a single Ir adatom on Mo(110) under 1.5% of biaxial tension | transition-state theory on RPBE with r2SCAN+rVV10's prefactor (remark: not checked against measurements) | k_hop per path along the easiest direction (T = 25 °C): 1.2 s⁻¹ | k_hop per path along the easiest direction (T = 100 °C): 310 s⁻¹ | k_hop per path along the easiest direction (T = 250 °C): 170000 s⁻¹ | k_hop per path along the easiest direction (T = 400 °C): 5.6e+06 s⁻¹
a single Ru adatom on two layers of pseudomorphic Cu on Ru(0001) | transition-state theory on r2SCAN+rVV10 (remark: not checked against measurements; the adatom is metastable, as it's lower once it enters or rearranges the surface; the added element's arrangement is assumed; the prefactor is assumed, and may be tenfold off) | k_hop per path along the easiest direction (T = 25 °C): 3e+08 s⁻¹ | k_hop per path along the easiest direction (T = 100 °C): 2.8e+09 s⁻¹ | k_hop per path along the easiest direction (T = 250 °C): 3.8e+10 s⁻¹ | k_hop per path along the easiest direction (T = 400 °C): 1.7e+11 s⁻¹
one Ga adatom on unpassivated Si(100) with buckled Si–Si dimers in a p(2×2) arrangement | transition-state theory on HSE06//r2SCAN+rVV10 with r2SCAN+rVV10's prefactor (remark: the same calculation in r2SCAN+rVV10 missed its lab check on barriers; may depend on the cell and k-mesh) | k_hop per path along the easiest direction (T = 25 °C): 3.8e+06 s⁻¹ | k_hop per path along the easiest direction (T = 100 °C): 6.3e+07 s⁻¹ | k_hop per path along the easiest direction (T = 250 °C): 1.5e+09 s⁻¹ | k_hop per path along the easiest direction (T = 400 °C): 8.9e+09 s⁻¹
a single S adatom on bare θ-TaN(0001), ending in Ta | transition-state theory on rev-vdW-DF2 (remark: the same calculation in r2SCAN+rVV10 missed its lab check on barriers) | k_hop per path along the easiest direction (T = 25 °C): 2.2 s⁻¹ | k_hop per path along the easiest direction (T = 100 °C): 670 s⁻¹ | k_hop per path along the easiest direction (T = 250 °C): 450000 s⁻¹ | k_hop per path along the easiest direction (T = 400 °C): 1.7e+07 s⁻¹
a single Mo adatom on Nb(110) | transition-state theory on r2SCAN+rVV10 (remark: this method missed its lab check on barriers) | k_hop per path along the easiest direction (T = 25 °C): 99000 s⁻¹ | k_hop per path along the easiest direction (T = 100 °C): 2.9e+06 s⁻¹ | k_hop per path along the easiest direction (T = 250 °C): 1.3e+08 s⁻¹ | k_hop per path along the easiest direction (T = 400 °C): 1.1e+09 s⁻¹
a single Ru adatom on Co(0001) under 1.5% of biaxial tension | transition-state theory on RPBE (remark: not checked against measurements) | k_hop per path along the easiest direction (T = 25 °C): 1.9e+10 s⁻¹ | k_hop per path along the easiest direction (T = 100 °C): 4.9e+10 s⁻¹
single Cu adatom on one layer of pseudomorphic Ru on Ir(111) | transition-state theory on PBEsol with r2SCAN+rVV10's prefactor (remark: not checked against measurements; the added element's arrangement is assumed) | k_hop per path along the easiest direction (T = 25 °C): 7.9e+09 s⁻¹ | k_hop per path along the easiest direction (T = 100 °C): 2.5e+10 s⁻¹ | k_hop per path along the easiest direction (T = 250 °C): 9e+10 s⁻¹
lone Au adatom on a single pseudomorphic Au layer supported on W(110) | transition-state theory on PBEsol with r2SCAN+rVV10's prefactor (remark: not checked against measurements; the added element's arrangement is assumed) | k_hop per path along the easiest direction (T = 25 °C): 3.2e+06 s⁻¹ | k_hop per path along the easiest direction (T = 100 °C): 4.1e+07 s⁻¹ | k_hop per path along the easiest direction (T = 250 °C): 7.4e+08 s⁻¹ | k_hop per path along the easiest direction (T = 400 °C): 3.7e+09 s⁻¹